{"formula": "plumbous oxide", "sg": "No. 64", "xc": "rev-vdW-DF2", "electron effective mass [mₑ]": 0.28}
{"formula": "SnSi9C2", "sg": "No. 8", "case": "-3% uniaxial strain parallel to [010]", "xc": "PBEsol", "volume [Å3/atom]": 16.9}
{"formula": "TaScP2Cl2", "sg": "No. 10", "case": "4 GPa", "xc": "PBE+D3(BJ)", "theoretical band-gap energy [eV]": 0.00}
{"formula": "HgMg4O5", "sg": "No. 71", "xc": "LDA", "ρ_calc [g cm⁻³]": 6.169, "avg. NN distance rNN [Å]": 2.070, "a-axis lattice constant [Å]": 3.032, "cell length b [Å]": 4.306, "unit cell dimension c [Å]": 15.58, "average nearest-neighbor distance at the 6-coordinate Hg site [Å]": 2.321}
{"formula": "LaMnPb2", "sg": "I4/mmm", "xc": "PBE", "remark": "not the ground state", "volume [Å3/atom]": 27.8}
{"formula": "LuYO3", "sg": "No. 156", "xc": "SCAN", "hole effective mass (harmonic mean over directions) [mₑ]": 0.962}
{"formula": "PdWGe2", "sg": "No. 4", "xc": "PBE", "ρ_calc [g cm⁻³]": 11.43, "avg. NN distance rNN [Å]": 2.564, "a-axis lattice constant [Å]": 5.008, "cell length b [Å]": 4.902, "unit cell dimension c [Å]": 5.161, "∠(a, c) of the conventional cell [°]": 92.24}
{"formula": "Ge3Si7", "sg": "No. 44", "case": "+3% (001) biaxial strain, out-of-plane dimension fixed", "xc": "PBE", "hole effective mass (harmonic mean over directions) [mₑ]": 0.139, "energy difference ΔE with respect to the unstrained lattice [meV atom⁻¹]": 21.25, "average of the two in-plane principal stresses (tension taken as positive) [GPa]": 4.967}
{"formula": "wurtzite carborundum", "case": "+1.6% (10-10) biaxial strain, out-of-plane dimension fixed", "xc": "revTPSS", "hole effective mass (harmonic mean over directions) [mₑ]": 0.649, "experimental value": "unstrained SiC (6H, P63mc): hole mass = 1 m_e"}
{"formula": "In12CuAg2Au", "sg": "No. 25", "xc": "PBEsol", "volume [Å3/atom]": 23.8}
{"formula": "ZnMgO2", "sg": "No. 166", "case": "under biaxial strain of +0.8% in the (0001) plane", "xc": "SCAN", "theoretical band-gap energy [eV]": 3.24, "experimental value": "Mg0.5Zn0.5O (alloy): band gap = 4.5 eV (film)"}
{"formula": "Pb3SnSe2Te2", "sg": "No. 12", "xc": "MACE-MPA-0 (machine-learned potential)", "incompressibility [GPa]": 40}